Computed values

clean (-111)-oriented monoclinic ZrO2 surface, surface Zr atom (bonded to 6 O, and to O of the adsorbate; 1.3 Å below the adsorbate-free surface's top heavy atom) beside intact adsorbed CO2, at a coverage of 0.75/nm² by r2SCAN ΔSCF on r2SCAN+rVV10 geometries (remark: its lab check passed, but had no case like this; less sure for a transition metal in a compound) → XPS chemical shift of Zr 3d5/2 from the substrate component 0.08 eV, Zr 3d5/2 BE shift from the substrate line (initial-state part only) 0.01 eV, Zr 3d5/2 XPS shift due to final-state effects, measured from the substrate's own peak 0.07 eV